Calculated properties

formula; symmetry; method; bulk modulus [GPa]
GaAl4As3Bi2; R3m; PET-OMAD-S (machine-learned potential); 53